MS1 predicts that ZrNiSi (100) in Imm2 (film thickness 7.8 Å) has an electronic density of states near the Fermi level (within about 0.2 eV) of 0.733 states/eV per atom.
MACE-MPA-0 (machine-learned potential) gives Mg4Sn3 in Immm a lowest q = 0 optical phonon frequency ν_opt (minus sign if imaginary) of 31.56 cm-1.
MACE-MPA-0 (machine-learned potential) predicts that Ca6SnSiO2 in I4/mmm has an average volume per atom of 23 Å3/atom.
DFT (r2SCAN) gives Pt substituting for Fe (site 2 of 4) in Sc3Fe8Ga in R3m (12.5% Pt) an electronic density of states near the Fermi level (within about 0.4 eV) of 0.660 states/eV per atom, a DOS spin polarization near E_F of -28.51 %, a total magnetic moment per cell of 13.96 μ_B and a maximum local spin moment of 2.400 μ_B.
r²SCAN+SOC gives Zr6SiSb2 in P31m an electronic density of states near the Fermi level (within about 0.4 eV) of 0.554 states/eV per atom.
DFT (r2SCAN) gives P substituting for Se (site 1 of 3) in SrHgGeSe4 in Ama2 (1/16 substitution) a cell length a of 10.87 Å, a lattice constant b of 10.88 Å, a lattice constant c of 6.714 Å, a mean dopant-site bond length (CN = 2) of 2.359 Å and a ΔV_atom/V_atom of -0.447 %.
OFR2 predicts that a neutral Sb interstitial in Ti2SbS in R3m (52-atom cell, from the pure elements) (remark: doubtful: it includes the strain energy of another functional's geometry) has a defect formation energy of 5.3 eV.
DFT (r2SCAN) gives Yb2Ni4AsP3 in Amm2 a Debye temperature derived from elastic moduli of 387.5 K.